Calculated properties

Formula  Case  Functional  Remark  Energy of the segregated solute minus that of the solute on a substitutional site in bulk Al3Sc [eV]
S substituting for Sc at the Σ5 (310)[001] symmetric tilt grain boundary in L12 Al3Sc  substituting on the most compressed Sc site, one solute atom per 1.06 nm²  r2SCAN meta-GGA  not checked against measurements; the solute relaxes over 1 Å off that site  -0.07